hydroxylated monoclinic HfO$_{2}$(-111) with 2.3×10¹⁴ cm⁻² terminal and 2.3×10¹⁴ cm⁻² bridging OH groups, reaction O-H* + (O)2Hf(NMe2)2* → (O)3Hf(NMe2)* + HNMe2 (later ligand exchange; following O-H* + Hf(NMe2)4 → O-Hf(NMe2)3* + HNMe2 and then O-H* + O-Hf(NMe2)3* → (O)2Hf(NMe2)2* + HNMe2; the grafted Hf is bonded to four O of the surface), 1.31 nm² supercell by transition-state theory on rev-vdW-DF2//r²SCAN+rVV10 (remark: r2SCAN+rVV10 missed its lab check on barriers; may be largely strain; the products lie above the transition state) -> decadic logarithm of the kinetic constant in 1/s from the starting configuration of the reaction path at 100 °C 4.1, decadic logarithm of the kinetic constant in 1/s from the starting configuration of the reaction path at 200 °C 5.9, decadic logarithm of the kinetic constant in 1/s from the starting configuration of the reaction path at 300 °C 7.0, decadic logarithm of the kinetic constant in 1/s from the starting configuration of the reaction path at 400 °C 7.8
gas-phase reaction SnCl3(dmae) → SnCl3 + dmae, dmae: 2-dimethylaminoethoxo by a collision-limit estimate on r²SCAN-D4//PBE0-D3(BJ) (remark: not checked against measurements) -> log10 of an upper bound on the high-pressure rate constant in s⁻¹ at 200 °C -14.0, log10 of an upper bound on the high-pressure rate constant in s⁻¹ at 300 °C -7.9, log10 of an upper bound on the high-pressure rate constant in s⁻¹ at 400 °C -3.7
Ir(111)-(2×2)-O (θ = 1/4, fcc sites), O atom (bonded to H and C; donating an H bond to O) of intact adsorbed HCOOH, surface concentration Γ = 0.98 nm⁻² by RPBE ΔSCF on r²SCAN+rVV10 geometries (remark: not checked against measurements) -> binding-energy shift ΔE$_{b}$ of the O 1s photoemission peak after adding the work function of the surface without adsorbates, taking O attached to H and C in gas-phase HCOOH as zero -2.02 eV
bare Mo(110) versus hydroxylated monoclinic ZrO2(-111), with 4.5 bridging OH per nm², initial uptake of MoO2Cl2 after the inhibitor acetylacetone (enol) (100 Pa; a full layer wherever it stays), precursor at 10 Pa by transition-state theory on rev-vdW-DF2//r²SCAN+rVV10 (no better than guessing on published processes) (remark: this method missed its lab check on sticking probabilities; first steps on ideal surfaces, not a film's selectivity; this approach missed its lab check on selectivity; uptake on Mo(110) is rough; uptake on ZrO2 may be too low) -> base-10 logarithm of the uptake rate on Mo(110) relative to ZrO$_{2}$ at 400 °C 3.2
ferroelectric LiTaO3 (R3c), Ru on Ta's site by DFT-r2SCAN (remark: the spin is unsure) -> unpaired electron number in the q = +3 state 0.0, unpaired electron number in the q = +2 state 1, unpaired electron number in the q = +1 state 2, unpaired electron number in the q = 0 state 3, unpaired electron number in the q = -1 state 2, unpaired electron number in the q = -2 state 1
single F atom on a freestanding h-BN monolayer with one B vacancy by RPBE-D3(0) on r²SCAN+rVV10 geometries (remark: barely checked against measurements; a lower state that displaces an atom of the sheet isn't counted) -> binding energy at the most stable site (relative to the free atom, positive if bound) 2.91 eV, energy relative to ½ F2 (at its deepest site) -1.93 eV, energy relative to an adatom on the pristine sheet (at its deepest site) -1.11 eV
β-Si$_{3}$N$_{4}$(0001) surface with OH and NH densities of 6.0 and 6.0 nm⁻², respectively, reaction C3H9Si* + H2 → C3H10Si + H* at a full inhibitor layer of (dimethylamino)trimethylsilane (bound by SiMe3(NMe2) + H* → SiC3H9* + C2H7N; 2.0 per nm²), lateral cell area 1.50 nm², under 10 Pa of gas by transition-state theory on ωB97M-V//r²SCAN+rVV10 (remark: r2SCAN+rVV10 missed its lab check on layers' densities and losses; the slab has a lower form) -> log10 of the net rate per site in s⁻¹ at 150 °C, for this reaction in the absence of competing ones -30.5, log10 of the net rate per site in s⁻¹ at 250 °C, for this reaction in the absence of competing ones -24.1, log10 of the net rate per site in s⁻¹ at 350 °C, for this reaction in the absence of competing ones -19.8, log10 of the net rate per site in s⁻¹ at 450 °C, for this reaction in the absence of competing ones -16.7
SiHN(CH$_{3}$)$_{2}$(ads) → SiN(CH$_{3}$)$_{2}$(ads) + H(ads) on Si-terminated PtSi(011) (axes b < a < c) by RPBE//rev-vdW-DF2 (remark: not checked against measurements) -> reaction energy with each species adsorbed separately -0.16 eV
sinoite (Si$_{2}$N$_{2}$O), N$_{O}$-O$_{N}$ complex, charge 0, atom: O with 3 Si at 1.73 to 1.91 Å, part of the defect by r²SCAN ΔSCF (remark: such values missed their lab check) -> O 1s XPS chemical shift relative to the defect-free host 1.80 eV, initial-state contribution to the O 1s core-level shift relative to the perfect crystal 2.04 eV, final-state relaxation contribution to the O 1s BE shift from the perfect-lattice value -0.24 eV
Si(100) 2×1 with both atoms of every dimer bearing one H, etch step (*Si)2(*SiH)SiH + HCl(g) → (*Si)2(*SiH)SiCl + H2(g) (HCl replacing H), 1.18 nm² supercell by transition-state theory on rev-vdW-DF2//r²SCAN+rVV10 (remark: r2SCAN+rVV10 missed its lab check on barriers) -> log10 of the pseudo-first-order rate constant in s⁻¹ per free site, from the gas at 1 Torr and 25 °C -13.5, log10 of the pseudo-first-order rate constant in s⁻¹ per free site, from the gas at 1 Torr and 250 °C -6.2, log10 of the pseudo-first-order rate constant in s⁻¹ per free site, from the gas at 1 Torr and 600 °C -2.3, base-10 logarithm of the forward rate constant in s⁻¹ at 25 °C, with the adsorbed state as the initial state -6.9, base-10 logarithm of the forward rate constant in s⁻¹ at 250 °C, with the adsorbed state as the initial state 1.3
gas-phase reaction TiCl3(Me-amd) → TiCl3 + Me-amd, Me-amd: N,N'-dimethylacetamidinato by PBE0-D3(BJ) (remark: not checked against measurements) -> DH_298 (bond dissociation enthalpy) 332.1 kJ mol⁻¹, reaction entropy change at 298 K, 1 bar 174 J/(mol K)
gas-phase ion-pair formation e⁻ + SH(OMe) → SH⁻ + OCH3⁺ (rearranged) + e⁻ by PBE0-D3(BJ)//ωB97X-D3(BJ) (remark: not checked against measurements) -> thermodynamic threshold (T = 0 K) 7.57 eV